DFT results

Hg defect in 1e17 cm⁻³ doped Ga₂₀In₁₆N₃₆ of thickness 900 nm by drift-diffusion with HSE06 capture coefficients and PBE+U band edges corrected to HSE06 -> open-circuit voltage 1.43 V